Calculated properties

compound & symmetry & theory & lowest zone-centre optic mode frequency (negative when imaginary) [1/cm] \\
\hline
tetragonal ordered Rb$_{0.8}$K$_{0.2}$I & I4/mmm & MACE-MPA-0 (machine-learned potential) & 14.86 \\